Simulation summary

At the PBE level, BeHgZn2Te4 (P-4m2) (Pmm2 order with 57% unlike pairs) (remark: doubtful: it includes the strain energy of another functional's geometry) shows a total energy minus that of the Pmm2 configuration in which 29% of pairs are unlike of 1.352 meV atom⁻¹.